Simulation summary

Formula	Space group	Case	Method	Remark	Result
substitutional In on the Ta site 0.6 Å below the N-terminated ε-TaN(10$\bar{1}$1) surface	-	optimized geometry has In off its nominal site	r²SCAN+rVV10 on rescaled rev-vdW-DF2 geometries	the same calculation in rev-vdW-DF2 missed its lab check on pure metals; reference state: metastable, as a structure with a displaced host atom lies lower	segregation energy (from the like site 3.7 Å deep, negative if this site is favored) -3.81 eV
titanium	P6$_{3}$/mmc	substitutional Zr on the Ti site at the maximum of the generalized stacking fault energy (GSFE) curve for 1/3[$\bar{1}$2$\bar{1}$0] slip on the (10$\bar{1}$0) plane	RPBE on r²SCAN geometries	not checked against measurements	segregation energy (on the site nearest the fault plane, negative if bound) -0.224 eV
osmium	P6$_{3}$/mmc	indium on an osmium site at an I2-type (0001) stacking fault	PBEsol on r²SCAN geometries	not checked against measurements; the reference site may not be converged	segregation energy (on the site nearest the fault plane, negative if bound) -0.934 eV
ruthenium aluminide	Pm$\bar{3}$m	Ti_Ru at the (110) APB, 1/2[1$\bar{1}$1] shift, after a sideways translation away from the ideal geometry	PBEsol on r²SCAN geometries	not checked against measurements	segregation energy (on the site near the fault that is lowest in r2SCAN, but not in this method, negative if bound) -0.050 eV
ruthenium	P6$_{3}$/mmc	Hf solute atom at an Ru lattice site, coherent TB on (10$\bar{1}$1),	PBEsol on r²SCAN geometries	not checked against measurements; the reference site may not be converged	segregation energy (on the tighter site in the fault plane, negative if bound) 0.272 eV; segregation energy (on the lowest site near the fault, negative if bound) -0.554 eV
one Rh atom replacing one Si atom 2.7 Å under the Si-terminated (011) face of IrSi	-	b < a < c setting	RPBE on rescaled rev-vdW-DF2 geometries	the same calculation in rev-vdW-DF2 missed its lab check on pure metals; a whole plane shifted sideways, so it may depend on the slab's size; reference state: a whole plane shifted sideways, so it may depend on the slab's size	segregation energy (from the like site 4.5 Å deep, negative if this site is favored) 0.30 eV
Mg substituting for one Sc atom in the outermost atomic layer of Sc-terminated ScSi(010)	-	c shortest, b longest axis (c < a < b)	BEEF-vdW on rescaled rev-vdW-DF2 geometries	the same calculation in rev-vdW-DF2 missed its lab check on pure metals; reference state: run without spin, though it may be magnetic	segregation energy (from the like site 4.8 Å deep, negative if this site is favored) -0.49 eV
boron phosphide	F$\bar{4}$3m	Sb solute atom at an B lattice site, coherent TB on (111),, rotational twin, charge state 0	r²SCAN (VASP)	not checked against measurements; a lower structure may be missing	segregation energy (on the site nearest the fault plane, negative if bound) 0.122 eV; segregation energy (on the lowest site near the fault, negative if bound) -0.119 eV; change in the fault energy per 1% of sites (of the B sites, estimated for a dilute random solution) 8.3 mJ/m²
zirconium nitride	Fm$\bar{3}$m	Nb replacing Zr at the metal-centered coherent twin boundary (cations on the twin plane), (111),	RPBE on r²SCAN geometries	not checked against measurements; the reference site may not be converged	segregation energy (on the site nearest the fault plane, negative if bound) -0.049 eV
Sc in place of one Si atom 0.6 Å below the Co/Si-terminated CoSi(100) surface	-	-	rev-vdW-DF2	this method missed its lab check on pure metals	segregation energy (from the like site 4.4 Å deep, negative if this site is favored) -0.87 eV
cadmium selenide	P6$_{3}$mc	nitrogen on a selenium site at an I2-type (0001) stacking fault, charge state -1	r²SCAN (VASP)	not checked against measurements; uncertain by about 0.01 eV from the potential step across the fault	segregation energy (on the site nearest the fault plane, negative if bound, from the side of the polar fault on which the guest's energy is lower) 0.028 eV; segregation energy (on the lowest site near the fault, negative if bound, from the side of the polar fault on which the guest's energy is lower) 0.009 eV
gold	Fm$\bar{3}$m	Y solute atom at an Au lattice site, coherent TB on (111),	PBEsol on rescaled r²SCAN geometries (VASP)	not checked against measurements	segregation energy (on the site nearest the fault plane, negative if bound) 0.000 eV; segregation energy (on the lowest site near the fault, negative if bound) -0.026 eV